Simulation summary

anatase (titanium(IV) oxide), Fe replacing Ti, 0 charge state, S = 2, approximate D2d symmetry / DD-PBE0 on HSE06 geometries / total spin-up minus spin-down population of the Fe atoms 3.45 electrons / total spin-up minus spin-down population of the O atoms 0.45 electrons / total spin-up minus spin-down population of the Ti atoms 0.10 electrons
wurtzite gallium mononitride, vacancy–Fe defect pair (Vac(N)–Fe(Ga)), spin-5/2 defect with charge +3 in a roughly C_3v configuration / HSE06 / total spin-up minus spin-down population of the Fe atoms 4.08 electrons / total spin-up minus spin-down population of the Ga atoms 0.10 electrons / total spin-up minus spin-down population of the N atoms 0.82 electrons
monoclinic hafnium zirconate (HfZrO4) (Pc), Fe replacing Hf, polar orthorhombic phase, Hf and Zr in alternate (001) planes, charge 0, spin 3, about C1 symmetry / HSE06 (remark: a lower, rearranged state exists) / total spin-up minus spin-down population of the Fe atoms 4.30 electrons / total spin-up minus spin-down population of the Hf atoms 0.00 electrons / total spin-up minus spin-down population of the O atoms 1.70 electrons / total spin-up minus spin-down population of the Zr atoms 0.00 electrons
monoclinic hafnium(IV) oxide (P21/c), Fe interstitial, Q = 0, S = 1, ~C1 / HSE06 / total spin-up minus spin-down population of the Fe atoms 2.58 electrons / total spin-up minus spin-down population of the Hf atoms -0.49 electrons / total spin-up minus spin-down population of the O atoms -0.09 electrons
β-trisilicon tetranitride, Fe interstitial, +2 charge state, spin-2, near-Ci geometry / r2SCAN on HSE06 geometries / total spin-up minus spin-down population of the Fe atoms 3.65 electrons / total spin-up minus spin-down population of the N atoms 0.35 electrons / total spin-up minus spin-down population of the Si atoms 0.01 electrons
diamond cubic elemental silicon (Fd-3m), Fe–Ga defect pair (Fe(i)–Ga(Si)), charge state +1, S = 2, approximately Cs symmetry / HSE06 / total spin-up minus spin-down population of the Fe atoms 3.18 electrons / total spin-up minus spin-down population of the Ga atoms 0.08 electrons / total spin-up minus spin-down population of the Si atoms 0.75 electrons
quartz (silicon(IV) oxide) (P3221), Fe replacing Si, Q = -2, S = 2, ~C2 / DD-PBE0 on HSE06 geometries / total spin-up minus spin-down population of the Fe atoms 3.75 electrons / total spin-up minus spin-down population of the O atoms 0.23 electrons / total spin-up minus spin-down population of the Si atoms 0.03 electrons